{"formula": "α-cristobalite SiO2(101) surface with 4.9 single silanol groups per nm²", "case": "surface O atom (bonded to H, and to C of the adsorbate; accepting an H bond from O, donating an H bond to O; 0.5 Å above the adsorbate-free surface's top heavy atom) beside reacted CF2 (turned into CHF2O (with OH from the slab, on Si)), coverage 0.61 per nm²", "xc": "r2SCAN+rVV10", "remark": "other products may be lower", "d_O-H [Å]": 0.98, "O–C bond length to the adsorbate [Å]": 1.38, "H-to-acceptor distance in the hydrogen bond received from oxygen [Å]": 1.87, "hydrogen-bond distance from the donated H to the O acceptor [Å]": 1.80}